Simulation summary

Within DFT (r2SCAN), ThCr2Si2-type BaRu2As2(101) (#139) (11.9 Å film) (remark: doubtful: it includes the strain energy of another functional's geometry) is found to have a surface energy of 1.30 J m⁻².
Within DFT (PBE), Ga3PAsSb(11-20) (#156) (4.1 Å film) (remark: doubtful: it includes the strain energy of another functional's geometry) is found to have a surface energy of 0.41 J m⁻².